First-principles data

Crystal, Space group, Case, Method, Remark, Result
corundum-type Ga2O3, -, substitutional sulfur on the oxygen site (S_O), DFT-r2SCAN, this charge state isn't settled, "distance from the S atom to its nearest neighbour, O (charge +6) 1.53 Å; displacement of the S atom from the lattice site (charge +6) 1.37 Å; distance from the S atom to its nearest neighbour, O (charge +5) 1.53 Å; displacement of the S atom from the lattice site (charge +5) 1.45 Å; distance from the S atom to its nearest neighbour, Ga (charge 0) 2.15 Å; displacement of the S atom from the lattice site (charge 0) 0.09 Å"
monoclinic HfO2, "P21/c, #14", "substitutional sulfur on the oxygen site (S_O), on the 4e site with 3 Hf + 1 O neighbours at a mean 2.19 Å", DFT-r2SCAN, -, "distance from the S atom to its nearest neighbour, O (charge +6) 1.51 Å; displacement of the S atom from the lattice site (charge +6) 1.34 Å; distance from the S atom to its nearest neighbour, O (charge +4) 1.65 Å; displacement of the S atom from the lattice site (charge +4) 1.93 Å; distance from the S atom to its nearest neighbour, O (charge +2) 1.73 Å; displacement of the S atom from the lattice site (charge +2) 1.34 Å"
cubic Y2O3, "Ia-3, #206", substitutional sulfur on the oxygen site (S_O), DD-RSH-CAM, this charge state isn't settled, "distance from the S atom to its nearest neighbour, O (charge +6) 1.50 Å; displacement of the S atom from the lattice site (charge +6) 2.39 Å; distance from the S atom to its nearest neighbour, O (charge +2) 1.67 Å; displacement of the S atom from the lattice site (charge +2) 1.28 Å; distance from the S atom to its nearest neighbour, Y (charge 0) 2.48 Å; displacement of the S atom from the lattice site (charge 0) 0.39 Å"
wurtzite BeO, P63mc, S on O's site, DFT-r2SCAN, -, "distance from the S atom to its nearest neighbour, O (charge +4) 1.68 Å; displacement of the S atom from the lattice site (charge +4) 0.73 Å; distance from the S atom to its nearest neighbour, O (charge +3) 1.64 Å; displacement of the S atom from the lattice site (charge +3) 0.47 Å; distance from the S atom to its nearest neighbour, O (charge +2) 1.75 Å; displacement of the S atom from the lattice site (charge +2) 0.33 Å"
ferroelectric TaLiO3, "R3c, #161", substitutional sulfur on the oxygen site (S_O), DFT-r2SCAN, -, "distance from the S atom to its nearest neighbour, O (charge +4) 1.61 Å; displacement of the S atom from the lattice site (charge +4) 1.45 Å; distance from the S atom to its nearest neighbour, O (charge +2) 1.69 Å; displacement of the S atom from the lattice site (charge +2) 0.73 Å; distance from the S atom to its nearest neighbour, Li (charge 0) 2.20 Å; displacement of the S atom from the lattice site (charge 0) 0.36 Å"
sapphire (Al2O3), -, substitutional sulfur on the oxygen site (S_O), DFT-r2SCAN, -, "distance from the S atom to its nearest neighbour, O (charge +4) 1.61 Å; displacement of the S atom from the lattice site (charge +4) 1.26 Å; distance from the S atom to its nearest neighbour, O (charge +2) 1.74 Å; displacement of the S atom from the lattice site (charge +2) 0.41 Å"
cassiterite (SnO2), -, substitutional sulfur on the oxygen site (S_O), DD-RSH-CAM, -, "distance from the S atom to its nearest neighbour, O (charge +6) 1.51 Å; displacement of the S atom from the lattice site (charge +6) 1.80 Å; distance from the S atom to its nearest neighbour, O (charge +4) 1.58 Å; displacement of the S atom from the lattice site (charge +4) 1.50 Å; distance from the S atom to its nearest neighbour, Sn (charge 0) 2.32 Å; displacement of the S atom from the lattice site (charge 0) 0.42 Å"